Computed values

Hg5S3SeTe [R3m] by HSE06 (remark: doubtful: it includes the strain energy of another functional's geometry) → formation energy per atom -0.22 eV/atom
cubic ZrTaMo2 [#225] by MACE-MPA-0 (machine-learned potential) → v_L (polycrystal) 4.916 km/s, isotropic aggregate V_S 1.812 km/s, elastic-constant Debye temperature T_D 234.4 K
monoclinic Ca2Cd3Se4Te [#8], +1.5% uniaxial strain along [100] by PBEsol → min. optical phonon freq. at Γ (imag. as negative) 32.91 cm-1
monoclinic RbSnH [#11] by PBEsol → mean atomic volume 29.1 A^3/atom
monoclinic MgZn3Se3Te [#8] by r2SCAN → calculated E_gap 1.62 eV
cubic Cs2NaAsF6 [#225] by HSE06 → crystal density 4.427 g/cc, mean NN distance 2.321 Å, a-axis length 8.949 Å, avg. NN distance at the Na site (6 neighbors) 2.408 Å
LaAuGe2 [R-3m] by r²SCAN+rVV10 → formation energy per atom -0.61 eV/atom
cubic ZrV3 [#225] by PET-MAD-S 1.6 (machine-learned potential) → mean atomic volume 15.5 A^3/atom